Simulation summary

1. AlB2-type ThAl$_{2}$, (11$\bar{2}$0) face, 6.6 Å film: BLYP electronic density of states near the Fermi level (within about 0.2 eV) 1.017 states/eV per atom